First-principles data

Within HSE, a Pt atom occupying an Al lattice site (Pt_Al) in sapphire (alumina) (net spin 1 μB at charge -4 and 0 μB at charge -5) (remark: it has rearranged away from the named sites; one charge is never the lowest (negative U); the same atoms are lower as another defect; an unsure charge correction) is found to have a (-4/-5) transition level above the valence band of 6.71 eV and a (-4/-5) transition level below the conduction band of 1.41 eV.
Within DD-r²SCAN, a Ti–P defect pair (Ti_Si–P_C) in 4H-silicon carbide (in its lowest form at each charge) (remark: not checked against measurements) is found to have a (+1/0) donor level above the valence band of 2.51 eV, a linear pressure coefficient of ε(+1/0) − E_VBM of 10 meV/GPa and a pressure coefficient of E_C − ε(+1/0) of -7 meV/GPa.
Within DD-PBE0 on r²SCAN geometries, an extra Y atom in amorphous SiOₓ with x = 1.5 (mean over cells' lowest sites) (remark: not checked against measurements; the glass is a bond-switching model) is found to have a (+3/+1) transition level above the valence band of 1.77 eV and a (+1/0) donor level above the valence band of 3.67 eV.
Ta at an interstitial site (Ta_i) in bromellite (beryllium oxide) was studied in r²SCAN with HSE06 band edges (remark: a lower state may be missing; not converged with the cell's size; spin-orbit coupling matters here, and is left out; less sure for a partly filled d or f shell; a charge may not be stable; an unsure finite-size correction; the host's gap may be too narrow), where its (-3/-5) transition level above the valence band equals 9.31 eV and its (-3/-5) transition level below the conduction band equals 0.26 eV.